Task: estimate the DFT (r2SCAN) result for Ba2CaMoO6 [Fm-3m].
Answer: D_calc 5.70 g/cm^3, ΔE vs. competing phases -47 meV/atom and E_coh per atom 5.82 eV/atom

Task: estimate the DFT (r2SCAN) result for ZnLi2SiS4 [I-4, No. 82].
Answer: D_calc 2.53 g/cm^3, ΔE vs. competing phases -24 meV/atom and E_coh per atom 3.81 eV/atom

Task: estimate the DFT (r2SCAN) result for TiBi2O5 [Cmc21, No. 36].
Answer: D_calc 7.31 g/cm^3, ΔE vs. competing phases 14 meV/atom and E_coh per atom 5.00 eV/atom

Task: estimate the DFT (r2SCAN) result for Sn4Mn4Ce3 [Immm, No. 71].
Answer: D_calc 7.00 g/cm^3 and E_coh per atom 3.93 eV/atom

Task: estimate the DFT-PBEsol result for Hf2Y2N3 [R-3m, No. 166].
Answer: D_calc 9.34 g/cm^3, ΔE vs. competing phases 49 meV/atom and density of states at the Fermi level 0.42 per eV per atom

Task: estimate the DFT (r2SCAN) result for Al4Ti2Hf [I4/mmm, No. 139].
Answer: D_calc 5.35 g/cm^3, ΔE vs. competing phases 38 meV/atom, E_coh per atom 4.73 eV/atom and density of states at the Fermi level 0.52 per eV per atom

Q: What does r2SCAN+rVV10 give for In3ScS6 [R-3, No. 148] (spin-paired calculation)?
A: The D_calc is 4.44 g/cm^3 and the E_coh per atom is 4.16 eV/atom.

Q: What does DFT (r2SCAN) give for InTi15 [P-6m2, No. 187] (spin-paired calculation)?
A: The D_calc is 4.93 g/cm^3, the E_coh per atom is 4.56 eV/atom and the density of states at the Fermi level is 0.90 per eV per atom.

Task: estimate the DFT (r2SCAN) result for SiTe (silicon monotelluride) [Cmc21, No. 36].
Answer: D_calc 4.30 g/cm^3, ΔE vs. competing phases 75 meV/atom and E_coh per atom 3.50 eV/atom

Task: estimate the r2SCAN0 result for MoHf7O16 [Fm-3m, No. 225].
Answer: D_calc 10.51 g/cm^3 and ΔE vs. competing phases 65 meV/atom

Q: What does DFT (r2SCAN) give for CaCrF4 [I4/mcm]?
A: The D_calc is 3.59 g/cm^3, the ΔE vs. competing phases is 3 meV/atom and the E_coh per atom is 5.01 eV/atom.

Q: What does DFT-PBEsol give for RuLa2LiO6 [P21/c, No. 14]?
A: The D_calc is 6.64 g/cm^3.

Q: What does DFT (r2SCAN) give for NbZr7N8 [Fm-3m, No. 225]?
A: The D_calc is 7.37 g/cm^3, the ΔE vs. competing phases is 41 meV/atom, the E_coh per atom is 7.12 eV/atom and the density of states at the Fermi level is 0.34 per eV per atom.

Q: What does r2SCAN+rVV10 give for LiAsF6 (lithium hexafluoroarsenate) [R-3, No. 148]?
A: The D_calc is 3.70 g/cm^3, the ΔE vs. competing phases is -141 meV/atom and the E_coh per atom is 3.88 eV/atom.

Q: What does DFT (r2SCAN) give for BaCs4Cl6 [R-3c, No. 167]?
A: The D_calc is 3.30 g/cm^3, the ΔE vs. competing phases is 23 meV/atom and the E_coh per atom is 3.56 eV/atom.

Task: estimate the DFT (r2SCAN) result for calcite-type indium orthoborate [R-3c, No. 167].
Answer: D_calc 5.50 g/cm^3, ΔE vs. competing phases -90 meV/atom and E_coh per atom 5.71 eV/atom

Q: What does revTPSS give for Y15Ag16GaSe32 [P1]?
A: The D_calc is 6.08 g/cm^3.

Task: estimate the HSE06+D3 result for CdTbCsTe3 [Cmcm, No. 63].
Answer: D_calc 6.24 g/cm^3 and ΔE vs. competing phases -21 meV/atom
Experiment gives it a density of 5.883 g/cm³ (orthorhombic, X-ray density).

Q: What does DFT (r2SCAN) give for Sn5Ni6Sc3 [Immm, No. 71]?
A: The D_calc is 7.59 g/cm^3, the ΔE vs. competing phases is 67 meV/atom, the E_coh per atom is 4.47 eV/atom and the density of states at the Fermi level is 0.79 per eV per atom.

Q: What does HSEsol give for AuNaTe [P63/mmc, No. 194]?
A: The D_calc is 7.43 g/cm^3 and the ΔE vs. competing phases is -13 meV/atom.

Q: What does DFT (r2SCAN) give for Pd9ZnSb2 [P4/mmm]?
A: The D_calc is 11.20 g/cm^3, the ΔE vs. competing phases is 25 meV/atom, the E_coh per atom is 4.01 eV/atom and the density of states at the Fermi level is 0.27 per eV per atom.

Task: estimate the r2SCAN+rVV10 result for ZnMoB4C16N16 [P-3m1].
Answer: D_calc 1.84 g/cm^3, ΔE vs. competing phases 576 meV/atom and E_coh per atom 5.92 eV/atom

Task: estimate the r2SCAN+rVV10 result for Al2Si2O7 [C2/c, No. 15].
Answer: D_calc 3.22 g/cm^3, ΔE vs. competing phases 13 meV/atom and E_coh per atom 6.56 eV/atom
As measured, Al2Si2O7 (metakaolinite) has a density of 2.6 g/cm³ (298 K).

Task: estimate the DFT (r2SCAN) result for Ga3ZnON3 [Pmn21, No. 31].
Answer: D_calc 6.01 g/cm^3, ΔE vs. competing phases 5 meV/atom and E_coh per atom 4.30 eV/atom